Computed values

| formula | symmetry | system | method | result |
|---|---|---|---|---|
| Cu2CdO2 | I41/amd | - | r²SCAN+U+rVV10 | incompressibility 108 GPa |
| Co2VO6 | P-31m | - | r2SCAN | incompressibility 276 GPa |
| GeBO2 | C2 | compare: mixture | LDA | DFT-LDA atomic volume 14.20 Å^3/atom; E_f (LDA) -1.908 eV per atom |
| K2Fe2O3 | P21/c | - | r²SCAN+U | incompressibility 73 GPa |